Computed values

We ran EAM (force field) on Cu8Al (space group I4/mmm) and found that its cell volume per atom is 12 Å3/atom.
When AlNiP (space group P-6m2) is calculated with r2SCAN, the cell volume per atom is 13 Å3/atom.
We ran r2SCAN on PtCo4 (space group I4/m) and found that its cell volume per atom is 12 Å3/atom.
We ran LDA on ZnPbSSe (space group P63mc) and found that its cell volume per atom is 26 Å3/atom.
When CdNaPS4 (space group I-4) is calculated with r2SCAN, the cell volume per atom is 27 Å3/atom.
When La2AlSi2 (space group Immm) is calculated with r²SCAN+rVV10, the cell volume per atom is 23 Å3/atom.
When Li3Fr2I2Br3 (space group C2/m) is calculated with r²SCAN+SOC, the cell volume per atom is 36 Å3/atom.
When GaIrRuCa2Si (space group Pmm2) is calculated with HSE06, the cell volume per atom is 21 Å3/atom.